DFT results

When SnNiScLi in F-43m is calculated with rVV10 (remark: without LO-TO splitting), the highest phonon wavenumber at q = 0 (without LO–TO splitting) is 388 1/cm.
We ran DFT-LDA on AgNaC2 in P4/mmm and found that its electron effective mass is 0.32 m0.
When Cd5OS4 in I-4m2 is calculated with PET-OMAD-S (machine-learned potential), the bulk modulus K is 67 GPa.
We ran DFT (PBEsol) on AlCuRu2 in P4/mmm and found that its bulk modulus K is 233 GPa.